DFT results

r²SCAN+rVV10 gives a polar o-phase (Pca21) Hf0.5Zr0.5O2 (111) film with 5 layers of metal ions and vacuum on both sides (polar axis c, Hf and Zr in alternate planes, at -3% biaxial strain, with 1 × (OH⁻ added on the positive face and H⁺ added on the negative face) per 43 Å² cell) (remark: not checked against measurements) an average M–(μ_2-OH) bond length at the P− surface of 2.20 Å and a Bader charge averaged over OH species bonded to 2 cations at the surface with negative bound charge of -0.70 e.
r²SCAN+rVV10 predicts that a polar o-phase (Pca21) HfO2 (100) film with 2 layers of metal ions and vacuum on both sides (bulk P along [001], H2O surface density of 2 per 25 Å² on each of the two faces) (remark: not checked against measurements) has a mean surface M–(μ_2-OH) distance of 2.19 Å, an avg. OH Bader charge (at the surface, bound to 2 cations) of -0.70 e, an average metal–H2O bond length of surface μ_1-H2O of 2.30 Å and a mean Bader charge of surface μ_1-H2O of 0.02 e.
r²SCAN+rVV10 gives a polar o-phase (Pca21) ZrO2 (101) film with 8 layers of metal ions and vacuum on both sides (bulk P along [001], H2O surface density of 1 per 37 Å² on each of the two faces) (remark: not checked against measurements; it may have no barrier to the lower form; only metastable) an average M–(μ_2-OH) bond length at the P− surface of 2.20 Å and a Bader charge averaged over OH species bonded to 2 cations at the surface with negative bound charge of -0.68 e.